Computed values

B–Re pair (neutral atoms, isolated), minimum-energy electronic state among those found by scalar-relativistic r2SCAN -> E(HOMO) at a distance of 0.2 Å -6.43 eV, E(HOMO) at a distance of 0.25 Å -6.66 eV, E(HOMO) at a distance of 0.3 Å -6.67 eV, E(HOMO) at a distance of 0.35 Å -5.70 eV, E(HOMO) at a distance of 0.4 Å -4.82 eV, E(HOMO) at a distance of 0.45 Å -4.21 eV
Al2SiO5/GaN(0001) interface, Al atom (bonded to 4 O at 1.70 to 1.82 Å; 3.0 Å into the amorphous Al2SiO5 from the interface at the Ga face (0001) of GaN) in a stack by HSE06 (remark: one small model of the interface) -> ground-state IAO charge of Al 1.34 e
borophosphosilicate glass with three B and two P to 14 Si (modelled as Si28B6P4O75), reaction P-O + HF → P-F + H-O of one molecule with one P-O bond, mean over 3 typical bonds by PBE0-D3(BJ) on r2SCAN+rVV10 geometries (remark: barely checked against measurements; the glass is a bond-switching model; probably about 0.2 eV too low, to judge by coupled cluster on molecules; the H passes by way of another atom; at some sites a higher saddle may lie on the way) -> ETS (vs. free gas + empty glass) 1.02 eV, ΔE‡ relative to the molecule's lowest minimum beside the bond 1.51 eV
o-phase Hf0.5Zr0.5O2 MIM stack (TiN(111) electrodes, O excess of 5.6 atoms nm⁻²), Ti atom (bonded to 3 N at 2.08 to 2.09 Å and 2 O at 2.17 to 2.29 Å; 3.5 Å from the defect's centre; in the electrode's outer plane that the polarization points towards) at F on O's site (2.0 Å into the orthorhombic Hf0.5Zr0.5O2 from the electrode's outer plane that the polarization points towards) in a stack by LAK ΔSCF on r2SCAN geometries (remark: atoms' shifts narrowly missed their lab check; one small model of the interface; the oxide has a head-to-head domain wall) -> change in the same atom's Ti 2p binding energy on introducing the defect -0.16 eV
SiBrCH3* dissociation to CH3* + SiBr* on Mo3Si(110)-Si by harmonic transition-state theory on optB88-vdW//rev-vdW-DF2 (remark: the same calculation in rev-vdW-DF2 missed its lab check on barriers) -> log10 of the forward rate constant in s⁻¹ at 200 °C -2.0, log10 of the forward rate constant in s⁻¹ at 300 °C 0.5, log10 of the forward rate constant in s⁻¹ at 400 °C 2.3, log₁₀(k_−1/s⁻¹), reverse step, per site with θ = 1 for each reacting adsorbate, T = 300 °C 2.7
clean ruthenium (0001) surface, reaction Hf(OtBu)4 → Hf(OtBu)3* + OtBu* (Hf(OtBu)4 = tetrakis(tert-butoxo)hafnium) at a full inhibitor layer of acetic acid (bound by AcOH → C2H3O2* + ½ H2; 7.6 per nm²), surface cell area 1.57 nm², p = 10 Pa by transition-state theory on rev-vdW-DF2//r2SCAN+rVV10 (remark: not checked against measurements; a surface atom is drawn up, over an unknown barrier; from a constrained structure, not a true saddle; the final products' energy is unknown; the inhibitors move aside, over an unknown barrier; with estimated vibrations) -> log10 of the site-normalised net rate (s⁻¹) at 150 °C, parallel reactions not considered -90.1, log10 of the site-normalised net rate (s⁻¹) at 250 °C, parallel reactions not considered -73.9, log10 of the site-normalised net rate (s⁻¹) at 350 °C, parallel reactions not considered -62.9
cyclo[CH(O)CHCHCHCHCH]* + O* → cyclo[CCHCH(O)CHCHCH]* + OH* on Ir(111) by harmonic transition-state theory on rev-vdW-DF2 (remark: this method missed its lab check on barriers) -> log10 of the forward reaction rate per site in s⁻¹ at unit coverages and 200 °C -3.5, log10 of the forward reaction rate per site in s⁻¹ at unit coverages and 300 °C -0.5, log10 of the forward reaction rate per site in s⁻¹ at unit coverages and 400 °C 1.6, log₁₀(k_−1/s⁻¹), reverse step, per site with θ = 1 for each reacting adsorbate, T = 300 °C 5.6
RhH(PF3)4 + O2 + NH3 thermal ALD of Rh on an Rh(111) substrate, reactants dosed in the order listed, doses: 10 Pa for 2 s then 100 Pa for 10 s then 100 Pa for 10 s, with 5 s purges by a mean-field microkinetic model on rev-vdW-DF2 (worse than guessing on published processes) (remark: this model missed its lab check; self-limited growth; the precursor alone deposits more if its residues can form a compound; growth that counts as self-limited may still rise with the dose) -> net Rh deposition per ALD cycle at 200 °C 10 atoms/nm²
EtOH adsorbed on α-cristobalite SiO2(101) with 4.9 F per nm², coverage 0.61 per nm², intact by rev-vdW-DF2//r2SCAN+rVV10 (remark: not checked against measurements) -> energy of adsorption, negative when adsorption is favorable -0.40 eV
a single Mo adatom on two layers of pseudomorphic Ru on Cu(111) by RPBE (remark: not checked against measurements; the adatom is partly embedded, or the surface buckles under it; probably depends on the cell's size; the added element's arrangement is assumed) -> lowest hopping diffusion barrier 1.145 eV, activation energy for adatom exchange with a surface atom 1.320 eV
monoclinic ZrO2 [P21/c], Ge on Zr's site next to a vacancy of O, in its lowest form at each charge by r2SCAN (remark: the supercell may bias an open shell's anisotropy; not checked against measurements) -> strain derivative of the defect formation energy, dE_f/dε, for biaxial tension in the (001) plane, q = -1, EF at the VBM -56 meV/%, strain derivative of the defect formation energy under uniaxial tension along [100], charge state -1, Fermi level at the VBM -74 meV/%
SiHCl2 on Br-covered, Si-terminated TiSi2(111) (C54 phase, Br coverage 8.8 nm⁻²), supercell area of 1.36 nm² by r2SCAN+rVV10//rev-vdW-DF2 (remark: the same calculation in rev-vdW-DF2 missed its lab check on clean surfaces; the surface itself rearranges; the layer rearranges into a higher form than its reference, and a lower one may exist; an adsorbed state may be short-lived; the layer has a lower arrangement that the search missed; the search may have missed a lower arrangement of the layer; may include a further rebuilding of the surface; the layer is metastable) -> formation energy E_f with respect to gaseous HCl, SiH4 and H2 -1.07 eV, change in adsorption energy relative to the clean surface (positive = weaker binding) 1.22 eV
zinc blende GaN with Zr on 6.25% of the cation sites and compensating vacancies on 2.08% of the cation sites, stress-free, one quasi-random Ga44Zr3N48 cell by HSE06 on r2SCAN+rVV10 geometries (remark: this method missed its lab check) -> calculated band-gap energy (counting any defect levels) 2.37 eV
ZnO (P63mc) with Sb on 6.25% of the Zn sites (2.6×10²¹ cm⁻³), periodic array of neutral dopants, at the undoped r2SCAN lattice, site symmetry 1, no spin-orbit coupling by LAK on r2SCAN geometries (remark: the same calculation in HSE06 missed its lab check; another form is close in energy, and other methods may prefer it; the Fermi level is uncertain) -> Fermi level relative to the valence band maximum 3.280 eV, absorption-edge blueshift 2.044 eV
amorphous In-Zn oxide (In:Zn = 1:3), O atom (bonded to 1 In and 3 Zn; 2.88 Å from the defect) at interstitial H (charge -1; as H on metal; nearest metals In at 2.0 Å, In at 2.1 Å, Zn at 2.4 Å, Zn at 2.6 Å and Zn at 2.7 Å) by LAK on r2SCAN geometries (remark: such values missed their lab check; a learned potential made the glass; usually not the lowest form at this charge) -> nuclear quadrupole coupling constant C_Q of ¹⁷O -2.66 MHz
gaseous Pd(hfac)⁺, singlet, cation of: (hexafluoroacetylacetonato)palladium by ωB97X-D3(BJ) -> q_Hirshfeld(Pd) 0.90 e, Hirshfeld charge on the hexafluoroacetylacetonato ligand 0.10 e